* adsorbate-free monoclinic HfO2(-111) surface, ordered monolayer of the carboxylic acid C11H5F17O2 (R-COOH → RCOO* + H*, R = 1H,1H,2H,2H-perfluorodecyl, H* on a surface anion), molecules packed at 2.29 per nm², 1 to a cell: rev-vdW-DF2 number of gauche bonds in the tails 1 per cell, mean number of bonds to the surface 2 per molecule, mean bond length from the molecule's O to the surface's Hf 2.20 Å
* bare Cu(100) surface, ordered monolayer of the carboxylic acid C11H5F17O2 (R-COOH → RCOO* + ½ H2, R = 1H,1H,2H,2H-perfluorodecyl), molecules packed at 2.63 per nm², 1 to a cell: rev-vdW-DF2 number of gauche bonds in the tails 0 per cell, mean number of bonds to the surface 3 per molecule, mean bond length from the molecule's O to the surface's Cu 2.07 Å
* bare Co(0001) surface, ordered monolayer of the thiol C8H18S (R-SH → RS* + ½ H2, R = octyl), molecules packed at 5.44 per nm², 2 to a cell: rev-vdW-DF2 number of gauche bonds in the tails 0 per cell, mean number of bonds to the surface 3 per molecule, mean bond length from the molecule's S to the surface's Co 2.32 Å
* pristine (100) face of TiN, ordered monolayer of the amine C8H19N (R-NH2 → RNH2*, R = octyl), molecules packed at 4.48 per nm², 2 to a cell: rev-vdW-DF2 number of gauche bonds in the tails 0 per cell, mean number of bonds to the surface 1 per molecule, mean bond length from the molecule's N to the surface's Ti 2.32 Å
* bare α-Al2O3(0001), ordered monolayer of the amine C10H6F17N (R-NH2 → RNH2*, R = 1H,1H,2H,2H-perfluorodecyl), 2.04 molecules per nm², 2 per cell: rev-vdW-DF2 number of gauche bonds in the tails 0 per cell, mean number of bonds to the surface 1 per molecule, mean bond length from the molecule's N to the surface's Al 1.98 Å
* bare W(110) surface, ordered monolayer of the phosphonic acid C12H27O3P (R-PO(OH)2 → RPO3H* + ½ H2, R = dodecyl), molecules packed at 4.72 per nm², 1 to a cell: rev-vdW-DF2 number of gauche bonds in the tails 0 per cell, mean number of bonds to the surface 3 per molecule, mean bond length from the molecule's O to the surface's W 2.27 Å